Calculated properties

compound	space group	theory	mean distance from Co to its 8 nearest neighbours [Å]	mean distance from Ir to its 8 nearest neighbours [Å]
RuCoIrNiSi8	P2/m	DFT-PBE	2.328	2.477